Computed values

compound & symmetry & functional & volume [Å³/atom] \\
\hline
Ga₃PAs₂ & P6₃mc & PBEsol & 21.8 \\